Calculated properties

We ran r²SCAN on Al1 Co2 Mn1 in Fm-3m, #225 (remark: without LO-TO splitting) and found that its maximum zone-center phonon frequency (no LO-TO splitting) is 356 cm-1.